We ran rVV10 on Sb₂SSeI₂ (space group Pm) and found that its a is 6.459 Å, its b is 4.176 Å and its c-axis lattice parameter is 7.598 Å.